With PBEsol+SOC, we obtain for Rh₂Si₂U (space group I4/mmm) ((110)-plane biaxial strain: +3.6%) a near-Fermi-level density of states (DOS, window half-width ≈ 0.4 eV) of 1.384 states/eV per atom, a maximum local spin moment of 1.478 Bohr magnetons and a max. abs. orbital moment on a single atom of 2.124 Bohr magnetons. When unstrained Rh2Si2U (ThCr2Si2 type, I4/mmm) is measured, the ordered moment is 1.95 μB (for U).

Calculations on C₆GeSi₅Sn₂ (space group R3m) (under 7.5 GPa) with SG4 yield a near-Fermi-level density of states (DOS, window half-width ≈ 0.4 eV) of 0.099 states/eV per atom.

With SG4, we obtain for Bi₈O₈STe₃ (space group P4/mmm) a near-Fermi-level density of states (DOS, window half-width ≈ 0.4 eV) of 0.043 states/eV per atom.

Calculations on BiBr₂Pb₄Sb (space group P-1) with r2SCAN yield a near-Fermi-level density of states (DOS, window half-width ≈ 0.4 eV) of 0.233 states/eV per atom and a ΔE relative to the P2/m configuration of 70.15 meV/atom.

Calculations on Ta2Ag9Ni (space group P4/mmm) with HSE06 yield a near-Fermi-level density of states (DOS, window half-width ≈ 0.4 eV) of 0.403 states/eV per atom and a spin polarization near EF of -4.77 %.

With MS0, we obtain for AgCu₂O₄ (space group Imma) ((010)-plane biaxial strain: -1%) a near-Fermi-level density of states (DOS, window half-width ≈ 0.4 eV) of 0.413 states/eV per atom.

Calculations on AgCu₄In₄Ni₃ (space group P3m1) with AM05 yield a near-Fermi-level density of states (DOS, window half-width ≈ 0.4 eV) of 0.459 states/eV per atom.

Calculations on CsMnFeO6 (space group P-31m) with r2SCAN (remark: not the ground state) yield a near-Fermi-level density of states (DOS, window half-width ≈ 0.4 eV) of 0.402 states/eV per atom, a spin polarization near EF of 73.57 % and a maximum local spin moment of 2.345 Bohr magnetons.

Calculations on Al₃Mn (space group P4₂/mnm) ((001)-plane biaxial strain: +1.6%, cell clamped out of plane) with PBEsol yield a near-Fermi-level density of states (DOS, window half-width ≈ 0.4 eV) of 0.383 states/eV per atom, a spin polarization near EF of 19.58 %, a maximum local spin moment of 0.993 Bohr magnetons, a strain energy of 6.147 meV/atom and a mean biaxial stress (tension positive) of 3.907 GPa.

Calculations on Ti2VTe4 (space group P-1) (+2.4% biaxial strain in the (001) plane, other dimensions held) with r2SCAN yield a near-Fermi-level density of states (DOS, window half-width ≈ 0.4 eV) of 0.430 states/eV per atom, a spin polarization near EF of 79.90 % and a maximum local spin moment of 2.589 Bohr magnetons.

With r2SCAN, we obtain for Ge₄NdRh₆ (space group P-6m2) (under 12 GPa) a near-Fermi-level density of states (DOS, window half-width ≈ 0.4 eV) of 0.365 states/eV per atom.

With PBEsol, we obtain for CoNi₄PtW₆ (space group Amm2) a near-Fermi-level density of states (DOS, window half-width ≈ 0.4 eV) of 0.786 states/eV per atom.

Calculations on MgHfRh4Zn2 (space group I4mm) with PBEsol yield a near-Fermi-level density of states (DOS, window half-width ≈ 0.4 eV) of 0.368 states/eV per atom and a relative energy taking the P4/mmm atomic ordering with 100% unlike-species pairs as zero of -3.004 meV/atom.

With WC, we obtain for Al₈Cu₃NiRu₄ (space group Amm2) ((010)-plane biaxial strain: +1%, cell clamped out of plane) a near-Fermi-level density of states (DOS, window half-width ≈ 0.4 eV) of 0.354 states/eV per atom.

Calculations on BaCo2GaAs (space group Cmme) (spins ferromagnetic) with N12 yield a near-Fermi-level density of states (DOS, window half-width ≈ 0.4 eV) of 0.720 states/eV per atom, a spin polarization near EF of 1.73 % and a maximum local spin moment of 0.211 Bohr magnetons.

Calculations on C₄CrHfNb₂ (space group C2/m) ((010)-layered antiferromagnetic order) with PBEsol yield a near-Fermi-level density of states (DOS, window half-width ≈ 0.4 eV) of 0.411 states/eV per atom, a maximum local spin moment of 1.756 Bohr magnetons and an energy relative to the FM-initialized state of 23.22 meV per Cr atom.

With GAM, we obtain for BiSb₃Se₆ (space group C2/c) a near-Fermi-level density of states (DOS, window half-width ≈ 0.4 eV) of 0.430 states/eV per atom.

With r2SCAN, we obtain for CaIn5O8 (space group F-43m) a near-Fermi-level density of states (DOS, window half-width ≈ 0.4 eV) of 0.087 states/eV per atom.

Calculations on Fe3Co2Ni7 (space group C2) with HSE06 yield a near-Fermi-level density of states (DOS, window half-width ≈ 0.4 eV) of 0.199 states/eV per atom, a spin polarization near EF of 8.99 % and a maximum local spin moment of 3.372 Bohr magnetons.

Calculations on Nb4GaS8 (space group F-43m) with PBEsol yield a near-Fermi-level density of states (DOS, window half-width ≈ 0.4 eV) of 0.490 states/eV per atom.

Calculations on In₂Ir (space group Fddd) (uniaxially strained by -2.25% along [100]) with HSE06 yield a near-Fermi-level density of states (DOS, window half-width ≈ 0.4 eV) of 0.390 states/eV per atom, a strain energy of 4.655 meV/atom and a uniaxial tensile stress (negative in compression) of -3.317 GPa.

With r2SCAN+rVV10, we obtain for S₅Te₃Zr₄ (space group Pm) (at the lattice parameters of Pt₄S₅Te₃) (remark: doubtful: a control may not isolate what it is meant to, or may not be quite as described) a near-Fermi-level density of states (DOS, window half-width ≈ 0.4 eV) of 0.199 states/eV per atom.

Calculations on NbS₃Se₅W₃ (space group P3m1) with LDA yield a near-Fermi-level density of states (DOS, window half-width ≈ 0.4 eV) of 0.255 states/eV per atom.

Calculations on Ge₆Mo₂Si₂TaW (space group Imm2) with LDA yield a near-Fermi-level density of states (DOS, window half-width ≈ 0.4 eV) of 0.307 states/eV per atom.